Q: What does ωB97X-D3(BJ) give for the transition state of the gas-phase ligand exchange WF6 + Al(N(CH3)2)3 → W(N(CH3)2)F5 + Al(N(CH3)2)2F (reaction step 1 of 2 on the singlet potential energy surface)?
A: The distance between the Al and F atoms that become bonded in the reaction is 2.18 angstrom and the Mayer bond order of the new Al–F bond made by the reaction is 0.21.

Task: estimate the detailed balance with unit sticking on optB88-vdW//rev-vdW-DF2 result for the SiF(CH3)3/Mo(110) adsorption system (remark: the same calculation in rev-vdW-DF2 missed its lab check on binding energies).
Answer: log₁₀ of the desorption rate coefficient in s⁻¹ at 200 °C 9.5, log₁₀ of the desorption rate coefficient in s⁻¹ at 300 °C 10.5 and log₁₀ of the desorption rate coefficient in s⁻¹ at 400 °C 11.2

Q: What does DFT-HSE06 give for an N vacancy with added S near the interface of Si3N4 on Si(001) (0.1 Å into the Si from interface 1) (remark: one site in one model; one charge is only metastable; this method missed its lab check)?
A: The defect level (+1/0) above EV of silicon is 1.26 eV and the defect level (0/-1) above EV of silicon is 1.33 eV.

Task: estimate the r²SCAN with a full core hole result for the O atom (of those within 4 Å) whose 1s level changes most at an O vacancy (charge 0) in amorphous In-Ga-Zn-O (In:Ga:Zn = 10:1:1) (remark: such values missed their lab check; a learned potential made the glass; most sites may ionize in a larger cell; some sites include a lasting rearrangement of the glass).
Answer: ⟨ΔE_centroid⟩ (O K-edge XAS, same atom with defect minus without, mean over 14 sites) -0.17 eV, defect-induced shift of the O K-edge XAS centroid for the same atom (lowest of 14 sites) -0.60 eV, O K-edge XANES centroid shift vs. the same atom without the defect (max of 14 sites) 0.10 eV, variability (1 SD) of the shift in the intensity-weighted mean energy of the O K-edge absorption across 14 sites 0.23 eV, average shift in the center of gravity of the O K-edge absorption relative to the same atom without the defect (3 sites with 2 In and 1 Ga nearest neighbors) -0.08 eV and shift of the centroid of the O K-edge absorption (relative to the same atom without the defect, mean over the 5 sites where it's bonded to 4 In) -0.18 eV

Task: estimate the r²SCAN on HSE06 geometries result for Fe incorporated on the Al sublattice (Fe_Al) in alpha-aluminium oxide (space group R-3c) (charge +2, spin 3/2, about C3 symmetry, nucleus: O with 4 Al at 1.84 to 2.00 Å, 3.48 Å from the atom with the most spin, mean of 3 alike) (remark: in a test radical the isotropic part was over 25% off the all-electron value).
Answer: isotropic hyperfine interaction with the oxygen-17 nucleus -1.01 MHz and ¹⁷O dipolar hyperfine coupling T (A∥ = a_iso + 2T) -0.93 MHz

Task: estimate the DFT-r2SCAN result for an In atom (bonded to 5 O at 2.04 to 2.64 Å) in amorphous InGaZnO4 of low density (5.24 g/cm³) (defect-free, quenched sample 4) (remark: such values missed their lab check, which had only other elements; a learned potential made the glass).
Answer: ¹¹⁵In NMR quadrupolar coupling parameter C_Q -269 MHz and quadrupole asymmetry parameter η 0.78

Q: What does DFT-r2SCAN give for an O vacancy with added N near the interface of monoclinic HfO2(001) on amorphous SiO2 (0.2 Å from interface 1, on the monoclinic HfO2 side) (remark: one site in one model; a metastable level in HSE06; includes a wider rearrangement of the stack; the same calculation in HSE06 missed its lab check)?
A: The +1/0 transition energy with respect to the valence-band top of monoclinic HfO2 is 2.02 eV.

Q: What does DD-r²SCAN give for the vacancy–Ti complex (V_C–Ti_Si) in 4H-carborundum (on a hexagonal C lattice site and a quasi-cubic Si lattice site, total spin moment 0 μB in the +2 charge state and 1 μB in the +1 charge state)?
A: The (2+/1+) charge transition level above the VBM is 0.97 eV and the (2+/1+) charge transition level below the CBM is 2.53 eV.

Q: What does transition-state theory on rev-vdW-DF2//r²SCAN+rVV10 give for H2 adsorbed on methylated amorphous SiO2 (a model of SiOCH), with 2.8 Si-CH3 and 1.4 OH per nm², carrying the product of O-H* + Ru(dmbd)(CO)3 → O-Ru(CO)3(dmbd·H)* (A = 1.45 nm², P = 10 Pa) (remark: not checked against measurements; one patch of a glass that a learned potential made; the slab may have a lower form)?
A: The base-10 logarithm of the equilibrium fractional coverage of the intact adsorbate at 250 °C, without reactions is -7.5.

Task: estimate the LAK on r²SCAN geometries result for an O atom (bonded to 2 In and 1 Ga; 3.97 Å from the defect) at interstitial H (charge -1; as a hydroxyl; nearest metals Zn at 2.5 Å, Ga at 2.6 Å, In at 2.8 Å, In at 2.9 Å and In at 3.0 Å) in amorphous In-Ga-Zn oxide (In:Ga:Zn = 2:3:1) (remark: such values missed their lab check; a learned potential made the glass; metals trap two of the electrons, and in HSE06 such forms are almost never as stable as charge +1; includes a lasting rearrangement of the glass; the sign means little, as η is near 1).
Answer: ¹⁷O quadrupolar coupling constant C_Q -3.54 MHz

Q: What does DFT-r2SCAN give for V2Al5Ge5 (space group Cmcm) (r2SCAN-optimized geometry with lattice parameters a < c < b)?
A: The areal ballistic conductance for transport normal to the (001) plane is 0.287 ×10¹⁵ S/m², the areal ballistic conductance for transport normal to the (100) plane is 0.196 ×10¹⁵ S/m², the areal ballistic conductance for transport normal to the (010) plane is 0.248 ×10¹⁵ S/m², the areal ballistic conductance for transport normal to the (110) plane is 0.213 ×10¹⁵ S/m², the areal ballistic conductance for transport normal to the (101) plane is 0.223 ×10¹⁵ S/m² and the areal ballistic conductance for transport normal to the (011) plane is 0.276 ×10¹⁵ S/m².

Q: What does r²SCAN with spin–orbit coupling give for Heusler LuCu2In (space group Fm-3m) (remark: not checked against measurements)?
A: The Fermi surface area (both spin channels included) is 22.2 Å⁻², the Fermi velocity averaged over the Fermi surface is 7.86 ×10⁵ m/s and the Fermi-level DOS per atom is 0.338 states/(eV atom).

Task: estimate the RPBE on r²SCAN geometries result for Sn solute in zirconium mononitride (ZrN) (space group Fm-3m) (chemical potentials bounded by the elemental phases or spontaneous vacancy formation, competing compounds not considered) (remark: not checked against measurements).
Answer: Q_int (equilibrium, Zr-rich, from the most stable site) 9.00 eV and Q_int (equilibrium, N-rich, from the most stable site) 10.97 eV

Q: What does r²SCAN with spin–orbit coupling + Boltzmann transport with a constant mean free path give for D019 Al3Y (space group P63/mmc) (r2SCAN structure) (remark: not checked against measurements)?
A: The transverse orbital magnetoresistance Δρ/ρ at Bλ = 100 T nm (averaged over three axes) is 2.5 %, the transverse orbital magnetoresistance Δρ/ρ at Bλ = 1000 T nm (averaged over three axes) is 58 %, the longitudinal orbital MR ratio [ρ(B) − ρ(0)]/ρ(0) at Bℓ = 100 T nm, three-axis mean is 1.3 % and the longitudinal orbital MR ratio [ρ(B) − ρ(0)]/ρ(0) at Bℓ = 1000 T nm, three-axis mean is 31 %.

Q: What does r²SCAN ΔSCF on r²SCAN+rVV10 geometries give for a Cl atom (bonded to Si; Cl-Si 2.18 Å) of intact adsorbed SiH2Cl2 on NH2/H-terminated Si(100)-(2×1) (one of each per dimer, all NH2 on the same side of the dimer row) (adsorbate coverage of 0.85 per nm²) (remark: not checked against measurements; at best metastable, as a reacted form is lower)?
A: The Cl 2p3/2 CLS vs. Si-bonded Cl in gas-phase SiH2Cl2 is -3.73 eV, the Cl 2p3/2 CLS in the initial-state approximation, relative to Cl bonded to Si in isolated SiH2Cl2 molecules is -2.04 eV and the screening term in ΔEB(Cl 2p3/2) relative to Si-bound Cl in SiH2Cl2(g) is -1.69 eV.

Task: estimate the PBEsol + Boltzmann transport with a constant mean free path result for BaSn (space group Cmcm) (r2SCAN structure, axes c < a < b) (remark: not checked against measurements).
Answer: transverse orbital magnetoresistance Δρ/ρ at Bλ = 100 T nm (averaged over three axes) 1.8 %, transverse orbital magnetoresistance Δρ/ρ at Bλ = 1000 T nm (averaged over three axes) 84 %, longitudinal orbital MR ratio [ρ(B) − ρ(0)]/ρ(0) at Bℓ = 100 T nm, three-axis mean 0.28 % and longitudinal orbital MR ratio [ρ(B) − ρ(0)]/ρ(0) at Bℓ = 1000 T nm, three-axis mean 6.0 %